Calculations on In2GeSiO6 in P-31c with a calculation of effective masses (r²SCAN on HSE06's structure, without spin-orbit coupling) yield an average effective mass of holes with the r²SCAN functional of 0.65 m0, a DOS effective mass of electrons mde of 0.32 m0, a smallest principal value of the conduction-band effective mass tensor of 0.23 m0, a maximum directional electron effective mass of 0.39 m0, a vertical energy gap from the conduction band edge to the next band up of 1.67 eV and a density of states effective mass of holes mdh of 1.17 m0.